First-principles data

crystal  space group  system  measured  method  remark  γ_surf [J m-2]
Pd  Fm-3m  (001) surface, 5.9 Å film  Pd (fcc, Fm-3m): mean surface energy = 2.1 J/m²  EAM (force field)  -  1.62
Fe₂HfMoSb₂(112̄0) surface  R3m  6.3 Å film  -  RPBE+U  doubtful: it includes the strain energy of another functional's geometry  1.66
SeS  P4/mmm  (001) surface, 8.2 Å film  -  vdW-DF2  doubtful: it includes the strain energy of another functional's geometry  -0.03
In2AlAs3  P3m1  (11-20) surface, 8.5 Å film  -  PBE+D3(BJ)  doubtful: it includes the strain energy of another functional's geometry  0.68
rocksalt MgO(110) surface  -  6.0 Å film  MgO (Fm-3m): surface energy = 1.2 J/m² (single crystal, solid-vapour)  r2SCAN  doubtful: it includes the strain energy of another functional's geometry  2.41
δ-NW(112̄0) surface  -  7.1 Å film  -  vdW-DF-C09  doubtful: it includes the strain energy of another functional's geometry  2.58
AuPdSn₈(010) surface  C222  17.3 Å film  -  PBEsol  -  0.48
Co₂Ru(0001) surface  P3̄m1  18.7 Å film  -  SevenNet-l3i5 (machine-learned potential)  -  3.75
Cu₅Pt(100) surface  C2/m  15.7 Å film  -  AM05  doubtful: it includes the strain energy of another functional's geometry  2.03
GaInS₃(101̄0) surface  R32  7.4 Å film  -  PBE  -  0.01
AgAuSSe  R3m  (11-20) surface, 6.0 Å film  -  LDA  -  0.23
delafossite AgCrO₂(101̄0) surface  R3̄m  5.2 Å film  -  PET-OMat-S (machine-learned potential)  not the ground state  1.65
Cd₃S₂Se(100) surface  Imm2  6.3 Å film  -  r2SCAN+D3(BJ)  doubtful: it includes the strain energy of another functional's geometry  0.57
NbP(110) surface  I4₁md  7.1 Å film  -  PBE  -  2.18
Nb  Im-3m  (110) surface, 11.7 Å film  Nb (Im-3m): mean surface energy = 2.1 J/m² (high temperature, near melting point)  revPBE  doubtful: it includes the strain energy of another functional's geometry  1.99
IrCoNiSi6  I4mm  (100) surface, 7.7 Å film  -  PBE  doubtful: it includes the strain energy of another functional's geometry  1.44